Calculated properties

With r2SCAN, we obtain for β-molybdenum disilicide in P6₂22, No. 180 (shear strain of +5.4% between the [11̄00] and [0001] directions) an elastic strain energy of 18.94 meV/atom and a stress in shear of 8.437 GPa.